Mn substituting for Ir in Sr4IrO6 (R-3c) (1 in 4) was studied in PBEsol, where its computed maximum gap around the Fermi energy equals 1.003 eV and its computed HOMO-LUMO gap equals 0.000 eV. Within M06-SX, Pt substituting for Ag (4-fold site) in Ag2SiS3 (P21/c) (1 in 8) (remark: doubtful: a hybrid seldom loses a moment, so this one has probably kept a false state from its start) is found to have a computed maximum gap around the Fermi energy of 1.696 eV, a computed HOMO-LUMO gap of 0.000 eV, a net spin magnetic moment per cell of 0.000 Bohr magnetons and a maximum local spin moment of 0.000 Bohr magnetons. Within mTASK, Ga5P4Sb (I-4) is found to have a computed maximum gap around the Fermi energy of 2.286 eV and a computed HOMO-LUMO gap of 2.286 eV. Ge substituting for O (next to 4 Ca) in Ca2Ta2O7 (Fd-3m) (1 in 28) was studied in DSH, where its computed maximum gap around the Fermi energy equals 2.919 eV, its computed HOMO-LUMO gap equals 1.428 eV, its net spin magnetic moment per cell equals 2 Bohr magnetons and its maximum local spin moment equals 0.813 Bohr magnetons. Within DD-RSH-CAM, PbBrI (R-3m) is found to have a computed maximum gap around the Fermi energy of 3.349 eV and a computed HOMO-LUMO gap of 3.349 eV. The neutral point defect H_i in BaTiN2 (P4/nmm) (periodic cell with 32 atoms) was studied in HSE06, where its computed maximum gap around the Fermi energy equals 1.434 eV and its computed HOMO-LUMO gap equals 0.000 eV. Within HSE12s, the neutral point defect Se_Ag in Ag3VSe4 (P-43m) (periodic cell with 32 atoms) is found to have a computed maximum gap around the Fermi energy of 0.796 eV, a computed HOMO-LUMO gap of 0.796 eV, a net spin magnetic moment per cell of 1 Bohr magnetons and a maximum local spin moment of 1.141 Bohr magnetons. Within HSE06, the point defect Ni_B in Ca2BN2F (Pnma) (1-in-8 replacement) is found to have a computed maximum gap around the Fermi energy of 1.482 eV, a computed HOMO-LUMO gap of 1.482 eV, a net spin magnetic moment per cell of 1 Bohr magnetons and a maximum local spin moment of 0.927 Bohr magnetons. The point defect Te_S (site 4 of 4) in a sheet of Hf3TiS4Se4 (1-in-12 replacement) was studied in EV93, where its computed maximum gap around the Fermi energy equals 0.521 eV and its computed HOMO-LUMO gap equals 0.521 eV. Sc substituting for La in hexagonal La2O3 (P-3m1) (1 in 18) was studied in B3PW91, where its computed maximum gap around the Fermi energy equals 5.625 eV and its computed HOMO-LUMO gap equals 5.625 eV. Measurements on undoped La2O3 (P-3m1) find a band gap of 5.9 eV. Within GW (G0W0 from r2SCAN), a neutral Te-on-I antisite in BiTeO3I (P21/c) (24-atom cell) is found to have a computed maximum gap around the Fermi energy of 1.778 eV and a computed HOMO-LUMO gap of 1.609 eV. Within B1WC, the point defect Br_O (site 3 of 3) in Ba2LaRuO6 (P-1) (1-in-18 replacement) (remark: not the ground state; doubtful) is found to have a computed maximum gap around the Fermi energy of 0.926 eV and a computed HOMO-LUMO gap of 0.926 eV. Within LDA, InGaP2 (R3m) is found to have a computed maximum gap around the Fermi energy of 0.451 eV and a computed HOMO-LUMO gap of 0.451 eV. When InGaP2 (phase not stated) is measured, the band gap is 1.86 eV (lattice-matched to GaAs; varies with ordering). Within r2SCAN+rVV10, the point defect Se_Cl in LiBaInCl6 (P312) (16.7% Se-doped) is found to have a computed maximum gap around the Fermi energy of 1.519 eV and a computed HOMO-LUMO gap of 1.317 eV. Ga8As7Sb (Pm) was studied in TASK, where its computed maximum gap around the Fermi energy equals 1.084 eV and its computed HOMO-LUMO gap equals 1.084 eV. ZrIBr2 (Amm2) was studied in mBEEF, where its computed maximum gap around the Fermi energy equals 1.184 eV and its computed HOMO-LUMO gap equals 0.427 eV.